First-principles data

[ωB97X-D3(BJ)] gas-phase oxidative addition Rh(EtCp)(CO) + CH3CH2I → Rh(C2H5)(EtCp)I(CO): Hirshfeld charge on the Rh in the first reactant = 0.21 e, C-I distance (reacting bond in the second reactant) = 2.13 Å, C-I Mayer bond order (reacting bond in the second reactant) = 1.03, Hirshfeld charge on the C at the reaction site in the second reactant = -0.08 e